Task: estimate the r2SCAN+rVV10 result for a 5-atom Re cluster on bare TaC(100) (lowest heaped or upright form).
Answer: shortest Re-Re distance within the cluster 2.47 Å, shortest distance to a surface C atom 2.01 Å, net Bader charge on the cluster -0.19 e, net Hirshfeld spin moment on the cluster 2.1 μB and adhesion energy against the free cluster frozen in this shape (positive if bound) 16.06 eV